The reaction O-H* + Ru(EtCp)2 → O-Ru(EtCp)* + EtCpH (Ru(EtCp)2 = bis(ethylcyclopentadienyl)ruthenium) at a full inhibitor layer of (dimethylamino)trimethylsilane (bound by SiMe3(NMe2) + H* → SiC3H9* + C2H7N; 3.0 per nm²), less one molecule per cell, on hydroxylated monoclinic ZrO2(-111), with 4.5 bridging OH per nm² (1.33 nm² cell) was studied in HSE06-D3(BJ)//r2SCAN+rVV10 (remark: not checked against measurements), where its transition-state energy (relative to the separated reactants) equals 2.11 eV, its activation barrier (from the adsorbed state) equals 3.29 eV, its shift of the transition-state energy by the inhibitor (inhibited less uninhibited surface, each at its best site) equals 1.33 eV, its reaction energy (from the separated reactants to the adsorbed products) equals 1.49 eV and its reaction energy (from the separated reactants to the separated products) equals 1.06 eV.
Within r2SCAN molecular dynamics, one impact of a neutral 15 eV He atom on W(100) without adsorbates (normally incident, aimed 1.87 Å from one top-layer W atom and 1.94 Å from another, substrate temperature 0 K, depths relative to the highest substrate atom, negative above it) (remark: one trajectory, not a mean) is found to have a depth of the projectile (at 15.4 fs) of 0.41 Å, a depth of the projectile (at 18.5 fs) of 0.02 Å, a depth of the projectile (at 24.3 fs) of -1.20 Å, a depth of the projectile (at 26.9 fs) of -1.81 Å, a depth of the projectile (at 29.4 fs) of -2.43 Å and a depth of the projectile (at 34.4 fs) of -3.66 Å.
An O atom (neighbours Ga at 1.88 Å (which has 5 O), In at 2.18 Å (5 O), In at 2.31 Å (7 O); 2.91 Å from the defect) at an O vacancy holding two H (charge 0; as two H on metals; the missing O was bonded to 3 In and 1 Zn; nearest metals In at 2.1 Å, In at 2.2 Å, Zn at 2.3 Å, In at 3.1 Å and In at 3.2 Å) in amorphous InGaZnO_x (In/Ga/Zn molar ratio 10/1/1) was studied in r2SCAN ΔSCF (remark: not checked against measurements; a learned potential made the glass), where its core-level O 1s binding-energy shift (relative to its element's mean in the defect-free film) equals -0.70 eV.
Within ωB97M-V//ωB97X-D3(BJ), gaseous ZrCpCl2⁺ (cation of: dichloro(cyclopentadienyl)zirconium) is found to have a ground-state spin multiplicity of 1.
The perfect a/2⟨110⟩ edge dislocation with a ⟨110⟩ line on {001} in carbon (C) (Fd3̄m) (Burgers vector 1/2⟨110⟩, line along ⟨110⟩, glide plane (001), core structure: 5/7 ring, dipole array with cores 12 Å apart) was studied in DFT-r2SCAN (remark: not checked against measurements; depends a little on where the elastic correction puts the line; the crystal between the cell's cores is strongly sheared), where its core energy (core radius b) equals 0.483 eV/Å.
a free pair of neutral lithium and krypton atoms (pair energy minus the sum of the isolated-atom energies, lowest state found) was studied in scalar-relativistic r2SCAN (remark: not checked against measurements), where its interaction energy (0.1 Å apart) equals 7567.5 eV, its interaction energy (0.125 Å apart) equals 5254.8 eV, its interaction energy (0.15 Å apart) equals 3807.0 eV, its interaction energy (0.2 Å apart) equals 2182.9 eV, its interaction energy (0.25 Å apart) equals 1378.3 eV and its interaction energy (0.3 Å apart) equals 940.7 eV.
SiF₃CH₃ adsorbate on the silicon-terminated (112) face of tetragonal-phase WSi₂ was studied in optB88-vdW//rev-vdW-DF2 (remark: the same calculation in rev-vdW-DF2 missed its lab check), where its adsorption energy (negative if bound) equals -0.38 eV and its formation energy (against CH4(g), SiH4(g), HF(g) and H2(g)) equals -4.40 eV.
Within a collision-limit estimate on PBE0-D3(BJ) with Lindemann falloff, the gas-phase reaction MoHCp(CO)3 → MoHCp(CO)2 + CO (remark: not checked against measurements; a ground state's spin is unsure) is found to have a log10 of an upper bound on the rate constant in s⁻¹ (300 °C, in 100 Pa of N2) of -3.2.
Within HSE06-D3(BJ)//r2SCAN+rVV10, the reaction Si2H6(g) → SiH3* + SiH3* (dissociative adsorption; the two halves go to the two atoms of one dimer) at whichever two nearby dimer atoms give the lowest path (bare Ge and bare Ge) on clean Ge-terminated Si(001)-(2×1) (three Ge layers) (surface supercell of 2.36 nm²) (remark: not checked against measurements) is found to have an adsorption energy before reaction (negative if bound) of -0.74 eV and a reaction energy (from the separated reactants to the product) of -2.12 eV.
Within r2SCAN+rVV10, a surface Ru atom (bonded to 9 Ru, and to O of the adsorbate; level with the adsorbate-free surface's top heavy atom; one of 2 alike) beside intact adsorbed acetylacetone (enol) on uncovered (0001) face of ruthenium (surface coverage 0.99 nm⁻²) is found to have a shortest bond length Ru-Ru of 2.57 Å, a longest bond length Ru-Ru of 2.74 Å and a bond length Ru-O (to the adsorbate) of 2.21 Å.
one Ru atom dissolved in the fluorosilicate dielectric (SiOF) with 7% F (q = +3 e, Fermi level in mid-gap, arithmetic mean over the global-minimum sites of the cells) was studied in DD-PBE0 on r2SCAN geometries (remark: not checked against measurements; the glass is a bond-switching model), where its solution energy (against a free Ru atom) equals 4.13 eV.
the reaction Al(Me-amd)* → Al* + Me-amd* on Al/Sc-terminated Al3Sc(111) (Me-amd: N,N'-dimethylacetamidinate) was studied in optB88-vdW//rev-vdW-DF2 (remark: this method puts whole depositions too far uphill), where its reaction energy (each species adsorbed separately) equals -0.12 eV.